DFT results

Q: What does r²SCAN give for the Pt-Cu-Al compound PtCu<sub>5</sub>Al<sub>4</sub> (P3m1, No. 156) (remark: doubtful)?
A: The density of states within about 0.2 eV of the Fermi level is 0.288 states/eV per atom.

Task: estimate the rev-vdW-DF2 result for Sc<sub>2</sub>GeCl<sub>2</sub> (R-3m, No. 166).
Answer: density of states within about 0.2 eV of the Fermi level 0.254 states/eV per atom